Simulation summary

formula	space group	system	theory	strain energy Es [meV atom⁻¹]	uniaxial normal stress (compression negative) [GPa]
Ag2CdGeTe4	I-42m	-4.5% uniaxial strain along [100]	r²SCAN	4.865	-0.992
tetragonal WO3	P4/ncc	+2.4% uniaxial strain along [100]	r²SCAN-L	3.191	3.502